Computed values

r²SCAN predicts that an O atom (bonded to 1 In and 2 Ga; 3.10 Å from the defect) at an O vacancy (charge +2; the missing O was bonded to 1 In and 2 Ga; nearest metals Ga at 1.6 Å, Ga at 2.1 Å, In at 2.3 Å, In at 3.3 Å and Zn at 3.6 Å) in a-InGaZnO4 (cooling rate 270 K/ps) (remark: such values missed their lab check; a learned potential made the glass; includes a lasting rearrangement of the glass) has a nuclear quadrupole coupling constant C_Q of ¹⁷O of 5.63 MHz and an asymmetry parameter η of the electric field gradient tensor of 0.60.